crystal  symmetry  case  method  result
Cu1 Ga2 I7  P1  -  r²SCAN+rVV10  mean atomic volume 37.0 Å³ per atom
Au3 Lu4 Os1  Im3̄m  NSP calculation  DFT-r2SCAN  volumetric mass density 14.94 g/cc; cohesive energy (E_coh) 5.19 eV atom⁻¹; DOS(E_F) 0.58 per eV per atom